Calculated properties

HSE06 hybrid DFT run on Sc2IrAg in P4/mmm finished: elastic constant C13 = 89.04 GPa, elastic constant C33 = 211.4 GPa, elastic constant C44 = 63.32 GPa, Poisson's ratio (Hill average) = 0.316, longitudinal speed of sound in a polycrystal = 4.764 km/s, transverse speed of sound in a polycrystal = 2.470 km/s
DFT (PBEsol) run on Lu2Sc3AgSe8 in R3m finished: elastic constant C13 = 50.48 GPa, elastic constant C33 = 97.74 GPa, elastic constant C44 = 12.47 GPa, Poisson's ratio (Hill average) = 0.391, longitudinal speed of sound in a polycrystal = 3.817 km/s, transverse speed of sound in a polycrystal = 1.613 km/s